Simulation summary

| Formula | System | Theory | Ir 4f7/2 BE (vs. E$_F$, one-point calibration to experiment) [eV] | Ir 4f7/2 CLS relative to the substrate component [eV] |
|---|---|---|---|---|
| clean Ir(111) surface | surface Ir atom (bonded to 9 Ir, and to C of the adsorbate; 0.1 Å above the adsorbate-free surface's top heavy atom) beside intact adsorbed CH3, coverage 0.98 per nm² | RPBE ΔSCF on r2SCAN+rVV10 geometries | 60.50 | -0.31 |